{"compound": "MgYbRb₂As₂", "space_group": "#115", "method": "r²SCAN+rVV10", "electron DOS effective mass [m0]": 0.54, "effective density of states in the conduction band at room temperature [cm⁻³]": 9.8e+18, "spacing of the two lowest CBs [eV]": 0.45, "energy separation between the two highest valence bands [eV]": 0.00}
{"compound": "NiCr(PO4)2", "space_group": "P21/m", "method": "r²SCAN+U", "electron DOS effective mass [m0]": 7.0, "effective density of states in the conduction band at room temperature [cm⁻³]": 4.6e+20, "gap to the next-higher conduction band in the same spin channel [eV]": 0.00, "hole effective mass [m0]": 6.0, "density-of-states mass md* for holes [m0]": 5.0, "effective DOS Nv (T = 300 K) [cm⁻³]": 2.8e+20}
{"compound": "Rb3LaPm2O6", "space_group": "C2/m", "method": "r²SCAN", "electron DOS effective mass [m0]": 1.4, "effective density of states in the conduction band at room temperature [cm⁻³]": 4e+19, "spacing of the two lowest CBs [eV]": 0.68, "hole effective mass [m0]": 4.2, "density-of-states mass md* for holes [m0]": 7.7, "effective DOS Nv (T = 300 K) [cm⁻³]": 5.4e+20}
{"compound": "InBiSe₃", "space_group": "#62", "method": "r²SCAN+rVV10", "electron DOS effective mass [m0]": 0.75, "effective density of states in the conduction band at room temperature [cm⁻³]": 1.6e+19, "spacing of the two lowest CBs [eV]": 0.34, "hole effective mass [m0]": 1.2, "density-of-states mass md* for holes [m0]": 4.2, "effective DOS Nv (T = 300 K) [cm⁻³]": 2.1e+20}
{"compound": "Zn₃TeO₆", "space_group": "#148", "method": "r²SCAN", "electron DOS effective mass [m0]": 0.28, "effective density of states in the conduction band at room temperature [cm⁻³]": 3.7e+18, "spacing of the two lowest CBs [eV]": 2.58, "hole effective mass [m0]": 2.7, "density-of-states mass md* for holes [m0]": 7.6, "effective DOS Nv (T = 300 K) [cm⁻³]": 5.3e+20}
{"compound": "Na2CaMgSb2", "space_group": "Pmc21", "method": "r²SCAN+rVV10", "electron DOS effective mass [m0]": 0.93, "effective density of states in the conduction band at room temperature [cm⁻³]": 2.2e+19, "spacing of the two lowest CBs [eV]": 0.28, "hole effective mass [m0]": 0.41, "density-of-states mass md* for holes [m0]": 0.69, "effective DOS Nv (T = 300 K) [cm⁻³]": 1.5e+19}
{"compound": "Bi₂TbTl₃S₆", "space_group": "#12", "method": "r²SCAN+rVV10", "electron DOS effective mass [m0]": 0.35, "effective density of states in the conduction band at room temperature [cm⁻³]": 5.3e+18, "spacing of the two lowest CBs [eV]": 0.95, "hole effective mass [m0]": 0.85, "density-of-states mass md* for holes [m0]": 0.89, "effective DOS Nv (T = 300 K) [cm⁻³]": 2.1e+19}
{"compound": "K₃PS₄", "space_group": "#62", "method": "r²SCAN+rVV10", "electron DOS effective mass [m0]": 3.0, "effective density of states in the conduction band at room temperature [cm⁻³]": 1.3e+20, "spacing of the two lowest CBs [eV]": 0.00, "hole effective mass [m0]": 2.2, "density-of-states mass md* for holes [m0]": 1.9, "effective DOS Nv (T = 300 K) [cm⁻³]": 6.8e+19}
{"compound": "Na₆SbO₅I", "space_group": "#216", "method": "r²SCAN", "electron DOS effective mass [m0]": 0.43, "effective density of states in the conduction band at room temperature [cm⁻³]": 7.1e+18, "spacing of the two lowest CBs [eV]": 3.26, "density-of-states mass md* for holes [m0]": 46, "effective DOS Nv (T = 300 K) [cm⁻³]": 7.8e+21, "energy separation between the two highest valence bands [eV]": 0.00}
{"compound": "CdHF₁₃As₂", "space_group": "#14", "method": "r²SCAN", "electron DOS effective mass [m0]": 0.72, "effective density of states in the conduction band at room temperature [cm⁻³]": 1.5e+19, "spacing of the two lowest CBs [eV]": 0.98, "density-of-states mass md* for holes [m0]": 25, "effective DOS Nv (T = 300 K) [cm⁻³]": 3.1e+21, "energy separation between the two highest valence bands [eV]": 0.00}
{"compound": "NiNa₆F₈", "space_group": "#225", "method": "r²SCAN+U", "electron DOS effective mass [m0]": 6.0, "effective density of states in the conduction band at room temperature [cm⁻³]": 3.7e+20, "gap to the next-higher conduction band in the same spin channel [eV]": 0.07, "E_CBM(opposite spin) − E_CBM [eV]": 0.27, "hole effective mass [m0]": 27, "density-of-states mass md* for holes [m0]": 33}
{"compound": "PtNaIO₆", "space_group": "#163", "method": "r²SCAN", "electron DOS effective mass [m0]": 8.8, "effective density of states in the conduction band at room temperature [cm⁻³]": 6.6e+20, "spacing of the two lowest CBs [eV]": 0.00, "hole effective mass [m0]": 5.1, "density-of-states mass md* for holes [m0]": 14, "effective DOS Nv (T = 300 K) [cm⁻³]": 1.3e+21}